RuSe2 [P21/m, No. 11]; r²SCAN+rVV10; NN Ru–Se separation 2.37 Å
Ni2EuSi2 [I4/mmm, No. 139]; r²SCAN; NN Ni–Si separation 2.30 Å; NN Eu–Si separation 3.11 Å
Al3Ca3SbSi2O14 [P321, No. 150]; r²SCAN; NN Si–O separation 1.60 Å; NN Al–O separation 1.76 Å; NN Sb–O separation 1.97 Å; NN Ca–O separation 2.38 Å
AuAg3F12 [P-1, No. 2]; r²SCAN; NN Au–F separation 1.91 Å; NN Ag–F separation 1.93 Å
ZnRhY [Cmcm, No. 63]; r²SCAN; NN Rh–Zn separation 2.62 Å; NN Y–Rh separation 2.88 Å
MnGeSe4 [P2/m, No. 10]; r²SCAN+rVV10; NN Mn–Se separation 2.48 Å; NN Ge–Se separation 2.55 Å
NiLaO2 [P4/mmm, No. 123]; r²SCAN+U; NN Ni–O separation 1.99 Å; NN La–O separation 2.60 Å
chalcopyrite ZnGeP2 [I-42d]; r²SCAN; NN Ge–P separation 2.33 Å; NN Zn–P separation 2.36 Å
NiZn2O4 [Imma, No. 74]; r²SCAN+U; NN Ni–O separation 1.87 Å; NN Zn–O separation 1.93 Å
MnSe2 [R-3m, No. 166]; r²SCAN+rVV10; NN Mn–Se separation 2.48 Å
ordered Mg0.125Cd0.875Te [F-43m, No. 216]; r²SCAN+rVV10; NN Mg–Te separation 2.79 Å; NN Cd–Te separation 2.82 Å
Al3BN4 [Cm, No. 8]; r²SCAN; NN B–N separation 1.60 Å; NN Al–N separation 1.81 Å